| Formula | Case | Theory | Remark | Result |
|---|---|---|---|---|
| zinc-blende aluminum antimonide | beryllium atom occupying an aluminum lattice site, charge -1 | HSE06 hybrid DFT | - | onsite force constant Φii of the beryllium atom along any direction 6.1 eV/Å² |
| elementary step CHCHCHCHC* + O* → CCHCHCHC* + OH* on Ru(10-11) | - | harmonic transition-state theory on r2SCAN+rVV10//rev-vdW-DF2 | the same calculation in rev-vdW-DF2 missed its lab check on barriers | log10(kf/s⁻¹) at 200 °C, per site at unit coverages -1.0; log10(kf/s⁻¹) at 300 °C, per site at unit coverages 1.5; log10(kf/s⁻¹) at 400 °C, per site at unit coverages 3.2; log10(k_rev/s⁻¹) at 300 °C, per site at unit coverages 3.4 |
| bare W(110) | reaction Hf(NMe2)4 → Hf(NMe2)3* + NMe2* (Hf(NMe2)4 = tetrakis(dimethylamido)hafnium) at a full inhibitor layer of 1-hexyne (bound by BuCCH → C6H9* + ½ H2; 5.4 per nm²), less one molecule per cell,, 1.48 nm² cell | r2SCAN+rVV10 | not checked against measurements; from a constrained structure, not a true saddle | transition-state energy relative to the separated reactants 3.80 eV; transition-state energy relative to the adsorbed state 4.38 eV; change in transition-state energy due to the inhibitor (inhibited − uninhibited, most favorable site on each) 7.38 eV |
| orthorhombic Hf0.5Zr0.5O2(100) on amorphous SiO2 | Si atom (bonded to 4 O at 1.58 to 1.67 Å; 1.5 Å from the defect's centre; 0.4 Å into the amorphous SiO2 from the interface) at an O vacancy (charge +2; 0.3 Å into the orthorhombic Hf0.5Zr0.5O2 from the interface) in a stack | HSE06 ΔSCF | atoms' shifts narrowly missed their lab check; one small model of the interface; the alloy is an ordered stand-in; includes a wider rearrangement of the stack; atoms move off their sites; the defect has rebonded away from its first site; the frozen core made Si's shifts 12% too large in test molecules | Si 2p core-level shift with respect to the mean binding energy in the interior of a-SiO2 without the defect 0.10 eV |